Simulation summary

V4AlSiC2 (Pm, #6) (at a pressure of 20 GPa) was studied in PBEsol, where its lattice constant a equals 4.356 Å, its cell parameter along the b axis equals 2.773 Å, its c equals 7.000 Å, its theoretical density equals 5.591 g cm⁻³, its average nearest-neighbor distance equals 2.021 Å and its mean radius of the first coordination shell around the vanadium site equals 2.016 Å.